Compound; Space group; Method; Result
AlGeS3Tl; P2_1/m; DFT-HSE06; "calculated Eg^dir 1.46 eV; calculated energy gap including spin-orbit interaction 0.92 eV; calculated spin-orbit-corrected direct band-gap energy 1.43 eV"
Cl6SbTl; C2/c; r²SCAN+rVV10; "calculated Eg^dir 2.58 eV; calculated energy gap including spin-orbit interaction 2.56 eV"
SrGe2B2O8; Pnma; DFT-HSE06; "calculated Eg^dir 5.94 eV; calculated energy gap including spin-orbit interaction 5.94 eV"
CaCd2F6; P4_2/mnm; DFT-HSE06; "calculated Eg^dir 6.28 eV; calculated energy gap including spin-orbit interaction 5.96 eV"